First-principles data

[DFT (r2SCAN)] Ti₅Si₃ (space group P6₃/mcm, No. 193), Al at the Ti position (Al(Ti)), lowest-energy inequivalent site, rich limits bounded by the elemental phases or spontaneous vacancy formation, competing compounds not considered (remark: not checked against measurements): solution energy (Ti-rich, Al from bulk Al) = 1.23 eV, solution energy (Si-rich, Al from bulk Al) = -0.07 eV